- LiBr, two-dimensional structure, +1.6% biaxial strain in its plane: PET-OMat-S (machine-learned potential) lowest optical phonon at the zone centre (negative if imaginary) 62.85 cm⁻¹